First-principles data

Task: estimate the HSE06 result for $\mathrm{La_{Ge}}$ in zinc blende Ge$_{0.5}$Si$_{0.5}$ (ordered supercell, defect charge -1, La displaced from the lattice site, akin to a vacancy–interstitial complex) (remark: from a small supercell, whose images affect the defect strongly; rough, as an atom is too loosely held to be harmonic).
Answer: La–Si bond-stretching force constant k (2 closest Si among the neighbours of La and of its original site) 6.7 eV/Å², La–Si bond-stretching force constant (3rd closest Si atom among the neighbours of La and of its original site) 4.0 eV/Å², stretching constant k(La–Ge) for the nearest Ge among atoms neighboring La or its starting site 3.4 eV/Å² and k$_{stretch}$(La–Si) for the 4th closest Si to La among those adjacent to it or to its initial site 3.7 eV/Å²